DFT results

When Sr2Rh2Cd in Immm is calculated with DFT (r2SCAN), the spectral extent of optical hyperbolicity is 0.00 eV and the mean imaginary part of the interband dielectric function from 800 to 2500 nm is 21.
We ran DFT (r2SCAN) on Cu2La2Ca in P4/mbm and found that its absorption cross section per particle volume (C_abs/V) for a small sphere immersed in water, 400 to 700 nm is 30 μm²/μm³ and its absorption cross section per particle volume (C_abs/V) for a small sphere immersed in water, 700 to 1350 nm is 5.5 μm²/μm³.
We ran DFT (r2SCAN) on Ag3AuO2 in R-3m and found that its atomic volume is 18 Å³/atom.
We ran DFT (r2SCAN) on ScY4 in I4/mmm and found that its bulk modulus is 41 GPa.
When Ni3Co4 in P63/m is calculated with DFT (r2SCAN), the atomic volume is 11 Å³/atom.
When TbNiSn in Pnma is calculated with DFT (r2SCAN), the Sn 5p electron count per atom (filled states) is 3.1 and the mean energy of the filled tin 5p states measured from the Fermi level is -2.64 eV.
When Mg23La6Ge in Fm-3m is calculated with DFT (r2SCAN), the unscreened plasma frequency is 2.08 eV, the vF,rms is 2.46 ×10⁵ m/s and the electrical resistivity times electron MFP is 33.0 ×10⁻¹⁶ Ω m².
We ran DFT (r2SCAN) on TiIr4Al5 in P4/mmm and found that its magnetic moment per atom is 0.0 μB per atom.
When In3Sc2Y3 in Immm is calculated with DFT (r2SCAN), the formation enthalpy is -0.5 eV atom⁻¹.
We ran DFT (r2SCAN) on Ag2TaNbO6 in P21212 and found that its m*h,b is 6.3 m_e, its mh* (∥ c) is 7.2 m_e and its effective mass of holes in the a direction is 7.4 m_e.
We ran r2SCAN+rVV10 shifted to the HSE06 gap on C14H15BrO in P21 and found that its long-wavelength index of refraction is 1.74, its electronic contribution to the dielectric constant is 3.04, its index of refraction at 589 nm is 1.78, its long-wavelength birefringence is 0.289, its birefringence at a wavelength of 589 nm is 0.331 and its Abbe number Vd is 27.
We ran DFT (r2SCAN) on Pt2Co in I4/mmm and found that its Co spin moment magnitude (with SOC) is 2.24 μB, its Pt spin moment magnitude (with SOC) is 0.31 μB and its spin contribution to the total magnetic moment with SOC is 2.74 μB per formula unit.